Calculated properties

Calculations on the Rh-Ga-Al compound Rh$_{2}$GaAl [P4/mmm] with r²SCAN yield a volume of 13.3 Å^3/atom.